{"formula": "nickel", "sg": "Fm-3m", "case": "close-packed B-type step (triangular microfacet) on the (111) surface, obtained from the unreconstructed stepped (775) surface with single-layer steps and 13.4 Å terraces", "xc": "PBEsol", "relaxation-induced lowering of the step energy E_step per repeat unit along the edge [meV]": 57, "broken-bond count per step-edge repeat length (terrace contribution subtracted, neighbour cut-off 2.94 Å)": 2, "periodicity L along the step direction [Å]": 2.45, "ledge height [Å]": 2.00}